First-principles data

Compound & System & Theory & r(Ir···C) of the scissile bond in the transition structure [Å] & Absolute value of the transition-state imaginary frequency, frozen slab [cm-1] & net adsorbate charge at the transition state from Bader analysis [e] & ΔZPE‡ (forward) [eV] \\
\hline
adsorbed Ir(acac)(CO)₂ → adsorbed Ir(acac)(CO) + adsorbed CO on Ir(111) pre-covered by C₂H₅ at 5.0 nm⁻² & 1.61 nm² cell, acac: acetylacetonate & rev-vdW-DF2 & 2.72 & 161 & -0.35 & -0.02 \\